When layered hexagonal (held flat) ZnS with Ca on 16.7% of the cation sites (stress-free, one quasi-random Zn40Ca8S48 cell) is calculated with HSE06 on r²SCAN+rVV10 geometries (remark: not checked against measurements), the energy above the wurtzite phase is 235.7 meV per formula unit.
When zinc blende AlN with Be on 12.5% of the cation sites and Zr on 12.5% of the cation sites (stress-free, one quasi-random Al36Be6Zr6N48 cell) is calculated with DFT (PBEsol) (remark: not checked against measurements), the energy above the wurtzite phase is 43.7 meV per formula unit.
We ran DFT (PBEsol) on Be/Ge co-doped rocksalt GaN with 16.7% Be and 16.7% Ge on the cation sites (fully relaxed, single Ga₃₂Be₈Ge₈N₄₈ SQS) (remark: the same calculation in r2SCAN+rVV10 missed its lab check) and found that its energy above the wurtzite phase is 820.2 meV per formula unit.
We ran DFT (PBEsol) on Sr/Sn co-doped rocksalt AlN with 8.33% Sr and 8.33% Sn on the cation sites (fully relaxed, single Al₄₀Sr₄Sn₄N₄₈ SQS) (remark: the same calculation in r2SCAN+rVV10 missed its lab check) and found that its energy above the wurtzite phase is 341.9 meV per formula unit.
We ran r²SCAN+rVV10 on layered hexagonal (held flat) Al0.75Sc0.25N with Mg on 2.08% of the cation sites and Hf on 2.08% of the cation sites (stress-free, one quasi-random Al34Sc12HfMgN48 cell) (remark: not checked against measurements) and found that its energy above the wurtzite phase is 102.0 meV per formula unit.
When zinc and silicon co-doped zinc blende Al₀.₆₇Sc₀.₃₃N, 4.17 at.% Zn and 4.17 at.% Si on the cation sublattice (fully relaxed, single Al₂₈Sc₁₆Si₂Zn₂N₄₈ SQS) is calculated with r2SCAN meta-GGA (remark: not checked against measurements), the energy above the wurtzite phase is 89.9 meV per formula unit.
When co-substituted layered hexagonal AlN (no buckling allowed) with Si at a cation fraction of 8.33% and C at an anion fraction of 8.33% (fully relaxed, single Al₄₄Si₄C₄N₄₄ SQS) is calculated with DFT-LDA (remark: not checked against measurements), the energy above the wurtzite phase is 233.8 meV per formula unit.
We ran DFT (PBEsol) on Zn/Ge co-doped rocksalt AlN with 12.5% Zn and 12.5% Ge on the cation sites (fully relaxed, single Al₃₆Zn₆Ge₆N₄₈ SQS) (remark: the same calculation in r2SCAN+rVV10 missed its lab check) and found that its energy above the wurtzite phase is 353.7 meV per formula unit.
We ran DFT (PBEsol) on In-doped rocksalt Zn₀.₆₇Mg₀.₃₃O with In on 4.17% of cation sites and charge-compensating cation vacancies on 2.08% (fully relaxed, single Zn₂₉Mg₁₆In₂O₄₈ SQS) (remark: the same calculation in r2SCAN+rVV10 missed its lab check) and found that its energy above the wurtzite phase is 38.4 meV per formula unit.
When co-substituted layered hexagonal Al₀.₆₇Sc₀.₃₃N (no buckling allowed) with Si at a cation fraction of 8.33% and C at an anion fraction of 8.33% (fully relaxed, single Al₂₈Sc₁₆Si₄C₄N₄₄ SQS) is calculated with HSE06 on r²SCAN+rVV10 geometries (remark: not checked against measurements), the energy above the wurtzite phase is 139.7 meV per formula unit.
We ran r²SCAN+rVV10 on layered hexagonal (held flat) GaN with Zn on 25% of the cation sites and Mo on 8.33% of the cation sites (stress-free, one quasi-random Ga32Zn12Mo4N48 cell) (remark: not checked against measurements; an electronic state is unsure; a structure has almost no gap, so the k-mesh may be too coarse; a structure wasn't relaxed in its final electronic state) and found that its energy above the wurtzite phase is 327.4 meV per formula unit.
We ran r²SCAN+rVV10 on zinc blende AlN with Mg on 25% of the cation sites and Hf on 25% of the cation sites (stress-free, one quasi-random Al24Mg12Hf12N48 cell) (remark: not checked against measurements) and found that its energy above the wurtzite phase is 37.0 meV per formula unit.
When co-substituted layered hexagonal Al₀.₇₅Sc₀.₂₅N (no buckling allowed) with Hf at a cation fraction of 4.17% and C at an anion fraction of 4.17% (fully relaxed, single Al₃₄Sc₁₂Hf₂C₂N₄₆ SQS) is calculated with r²SCAN+rVV10 (remark: not checked against measurements), the energy above the wurtzite phase is 103.0 meV per formula unit.
We ran DFT-LDA on Li-Ta co-doped h-BN-like GaN (16.7% Li, 16.7% Ta of cation sites), constrained to be planar (fully relaxed, single Ga₃₂Li₈Ta₈N₄₈ SQS) (remark: not checked against measurements) and found that its energy above the wurtzite phase is 152.1 meV per formula unit.
When zinc blende ZnO with Y on 12.5% of the cation sites and compensating vacancies on 6.25% of the cation sites (stress-free, one quasi-random Zn39Y6O48 cell) is calculated with r2SCAN meta-GGA (remark: not checked against measurements), the energy above the wurtzite phase is 12.7 meV per formula unit.
We ran HSE06 on r²SCAN+rVV10 geometries on Ga/La co-doped rocksalt AlN with 8.33% Ga and 8.33% La on the cation sites (fully relaxed, single Al₄₀Ga₄La₄N₄₈ SQS) (remark: the same calculation in r2SCAN+rVV10 missed its lab check) and found that its energy above the wurtzite phase is 502.8 meV per formula unit.
When Zn-Hf co-doped h-BN-like Al₀.₆₇Sc₀.₃₃N (2.08% Zn, 2.08% Hf of cation sites), constrained to be planar (fully relaxed, single Al₃₀Sc₁₆HfZnN₄₈ SQS) is calculated with DFT (PBEsol) (remark: not checked against measurements), the energy above the wurtzite phase is 34.5 meV per formula unit.
We ran DFT-LDA on Zn/Sn co-doped rocksalt GaN with 8.33% Zn and 8.33% Sn on the cation sites (fully relaxed, single Ga₄₀Zn₄Sn₄N₄₈ SQS) (remark: the same calculation in r2SCAN+rVV10 missed its lab check) and found that its energy above the wurtzite phase is 779.3 meV per formula unit.
When Li/Si co-doped rocksalt AlN with 8.33% Li and 16.7% Si on the cation sites (fully relaxed, single Al₃₆Si₈Li₄N₄₈ SQS) is calculated with DFT-LDA (remark: the same calculation in r2SCAN+rVV10 missed its lab check), the energy above the wurtzite phase is 229.5 meV per formula unit.
When h-BN-like ZnS with 4.17% Ca substitution on the cation sublattice, layers constrained to be planar (fully relaxed, single Zn₄₆Ca₂S₄₈ SQS) is calculated with HSE06 on r²SCAN+rVV10 geometries (remark: not checked against measurements), the energy above the wurtzite phase is 307.6 meV per formula unit.
When zinc blende AlN with Mg on 18.8% of the cation sites and compensating vacancies on 6.25% of the N sites (stress-free, one quasi-random Al39Mg9N45 cell) is calculated with r²SCAN+rVV10 (remark: not checked against measurements), the energy above the wurtzite phase is 106.0 meV per formula unit.